Task: estimate the DD-RSH-CAM result for beryllium at the barium position in tetragonal BaTiO3 in P4mm (remark: the perfect host is probably unstable at 0 K; this charge state isn't settled).
Answer: dNN(Be–O) at q = +2 1.52 Å, Δr(Be) from the lattice site, q = +2 1.50 Å, dNN(Be–O) at q = 0 1.70 Å and Δr(Be) from the lattice site, q = 0 1.61 Å

Q: What does DD-r²SCAN give for magnesium at the hafnium position neighboring a hydrogen interstitial defect in ordered Hf0.5Zr0.5O2 in Pc (net spin 1 μB at charge -2 and 0 μB at charge -3) (remark: one charge is never the lowest (negative U); a lower electronic state was found; the pair isn't bound at some charges; one vibration describes it poorly; such values missed their lab check)?
A: The mean number of phonons emitted (Huang–Rhys factor) on relaxing in charge state -2 from the charge -3 geometry is 28, the effective phonon frequency ħΩ for charge state -2 in the -2/-3 configuration coordinate diagram is 84 meV, the mean number of phonons emitted (Huang–Rhys factor) on relaxing in charge state -3 from the charge -2 geometry is 69 and the effective phonon frequency ħΩ for charge state -3 in the -2/-3 configuration coordinate diagram is 43 meV.

Task: estimate the harmonic transition-state theory on optB88-vdW//rev-vdW-DF2 result for the reaction HfCp2Cl2* + H* → HfCpCl2* + CpH* on Si-terminated HfSi(210) (axes b < c < a) (remark: the same calculation in rev-vdW-DF2 missed its lab check on barriers; the path may rise further; a lower path, on which other bonds change too, may exist; only an estimate, as no saddle converged).
Answer: log10 of the forward rate constant in s⁻¹ at 200 °C, per site at unit coverages -1.3, log10 of the forward rate constant in s⁻¹ at 300 °C, per site at unit coverages 1.2, log10 of the forward rate constant in s⁻¹ at 400 °C, per site at unit coverages 2.9 and 300 °C reverse rate constant per site at unit coverages, log10(k/s⁻¹) 1.4

Q: What does HSE give for gallium at the aluminum position neighboring a hydrogen interstitial defect in θ-Al2O3 (charge 0, spin 1/2, on the Al site with 4 O at a mean 1.77 Å, about C1 symmetry, nucleus: O with 3 Al at 1.77 to 1.88 Å, 2.22 Å from the atom with the most spin) (remark: this charge is never the stable one)?
A: The site-projected net spin of p character (PAW sphere) is 0.031 electrons.

Task: estimate the r²SCAN result for a monolayer of NbOI2-structured NbOClBr with its Cl above and its Br below (relaxed from a polar start) (remark: not checked against measurements).
Answer: Ev vs. top-surface vacuum level -6.327 eV and CBM vs. vacuum (top surface) -5.213 eV

Task: estimate the optB88-vdW//rev-vdW-DF2 result for bond scission in Mo(C6H6)2(NH3)* to give Mo(C6H6)(NH3)* and C6H6* on a β-Mo2N(001) slab terminated by Mo and N atoms (remark: this method puts whole depositions too far uphill; an adsorbate's ring lies on the surface, and has nearly left its metal; close to its periodic image, so may depend on the cell's size).
Answer: energy change of the surface reaction, each species adsorbed on its own -0.49 eV

Task: estimate the GGA-PBEsol result for the band of the symmetric W-F stretch of F bonded to Ru and W (one mode per cell) at the reacting site before the step WF5* → WF4* + F* (earlier: WF6 dissociates at its bond to F) on clean (0001) surface of ruthenium (1.0 nm² cell) (remark: such values missed their lab check in r2SCAN+rVV10).
Answer: harm. freq. 523 cm-1

Task: estimate the HSE06 on r²SCAN geometries result for an O atom (bonded to 2 In and 1 Zn at 1.87 to 2.19 Å) in amorphous In-Zn-O with In:Zn = 1:2 (defect-free, quenched sample 7) (remark: such values missed their lab check; a learned potential made the glass).
Answer: electric quadrupole coupling constant C_Q of the O-17 nucleus -3.39 MHz